DFT results

Formula & Space group & Theory & Electron effective mass along [001] [m_e] & m_e* along b [m_e] \\
\hline
C8H5NO4 & Pna21, No. 33 & r2SCAN+rVV10 & 2.3 & 7.2 \\